Simulation summary

| formula | space group | system | method | remark | WF [eV] |
|---|---|---|---|---|---|
| Ge$_9$C (010) | Cm | 3.9 Å thin film | r²SCAN | - | 4.60 |
| Mg$_6$Pt$_5$Ag (001) | P2/m | 20.5 Å thin film | HISS | - | 4.33 |
| Ni$_5$Si$_2$ (110) | Cccm | 10.0 Å thin film | HSE | - | 4.82 |
| Ru4RhAl5 | - | (110) film, about 9 Å thick ({310} on the underlying cubic axes), with Ga for the outermost Al | rev-vdW-DF2 | - | 4.54 |
| CaAu$_2$Si$_2$ (100) | I4/mmm | 8.6 Å thin film | HSE12+SOC | - | 4.29 |
| Fr$_2$BiF$_6$ (10-11) | P-3m1 | 7.6 Å thin film | r²SCAN+SOC | - | 6.12 |
| Pt2PdIn4 | - | (10-11) film, about 7 Å thick (on the ordered crystal's own axes), with Al for the outermost In | HSE | - | 4.43 |
| V$_4$In$_2$CN (10-10) | P-3m1 | 10.3 Å thin film | GGA-PBEsol | - | 3.79 |
| IrRh$_3$ (100) | I4/mmm | 5.7 Å thin film | GGA-PBEsol | - | 5.18 |
| BaY$_2$Ag$_3$ (110) | P4/mmm | 7.9 Å thin film | HSE | - | 2.77 |
| MoVS$_4$ | Cm | two-dimensional structure, 2 monolayers | SCAN+rVV10 | - | 6.18 |
| Y$_2$GeCl$_2$ | - | two-dimensional structure | GGA-PBEsol | - | 4.23 |
| Sc$_2$Rh$_3$Ga (10-10) | P-3m1 | 3.8 Å thin film | r²SCAN | - | 3.95 |
| Mg$_3$Y$_3$AuCu$_2$ (10-10) | P-62m | 12.8 Å thin film | r²SCAN | - | 3.10 |
| BaAl$_2$Si$_2$ (101) | I4/mmm | 8.0 Å thin film | SOGGA | - | 4.16 |
| Y$_6$RuRh$_5$ (010) | Cmmm | 14.3 Å thin film | HSE | - | 3.45 |
| Ta$_4$NbIr$_5$ (110) | P4/mmm | 8.1 Å thin film | HSE | - | 4.70 |
| Sc$_4$RhGa$_3$ | - | (110) thin film, slab thickness of about 9 Å | HSE | - | 3.88 |
| SrInN (100) | P4/nmm | 7.7 Å thin film | r²SCAN+D3(BJ)-ATM | doubtful | 3.08 |
| HfTi$_2$Al$_4$ (101) | I4/mmm | 8.3 Å thin film | r²SCAN+SOC | - | 4.44 |
| CaPtAl (010) | Pbcm | 11.3 Å thin film | r²SCAN | - | 3.35 |
| AuCu2Zn | I-4m2 | (100) surface, 9.4 Å film | r²SCAN | - | 4.53 |
| Zr2B | R3m | (11-20) surface, 7.9 Å film | GGA-PBEsol | doubtful: the cells may differ in a second way, such as a distortion that only some of them made, so their differences needn't come from the stated change | 3.25 |
| Hf$_3$WC$_4$ (010) | C2/m | 4.8 Å thin film | GGA-PBEsol | - | 3.77 |
| BaAlSiF (100) | P4/nmm | 16.8 Å thin film | GGA-PBEsol | doubtful | 3.37 |
| RuNi (11-20) | P3m1 | 6.6 Å thin film | HISS | - | 4.41 |
| Pt$_2$Au (100) | I4/mmm | 7.0 Å thin film | r²SCAN | - | 4.97 |
| Sc$_2$InS | - | (11-20) thin film, thickness ≈ 9 Å, indices referred to the ordered cell | GGA-PBEsol | - | 2.97 |
| La$_3$B$_2$N$_4$ (100) | Immm | 7.2 Å thin film | HSE | - | 2.85 |
| TaSn | - | (001) thin film, roughly 11 Å in thickness, outermost Sn sites occupied by Pb | TM | - | 3.96 |
| CoAuSn4 | P4/mmm | (101) surface, 14.8 Å film | r²SCAN+rVV10 | - | 4.35 |
| Cu$_6$Zn (10-11) | R-3 | 12.7 Å thin film | BEEF-vdW | - | 4.50 |